First-principles data

With r2SCAN+rVV10, we obtain for a free-standing (001) slab of polar orthorhombic (Pca21) HfO2 with 6 cation layers (polar axis c, 1×2 cell, with 2 × (OH⁻ added on the positive face and H⁺ added on the negative face), doped with 1 Ta for Hf and 1 N for O per 52 Å² cell, dopants in the middle layers) (remark: not checked against measurements) an average effective coordination number of Ta of 6.8, an average bond length around tantalum of 2.060 Å, a mean Bader charge qB of tantalum of 2.94 e, a mean number of cations bound to N of 4, an average bond length around nitrogen of 2.130 Å and a mean Bader charge qB of nitrogen of -1.65 e.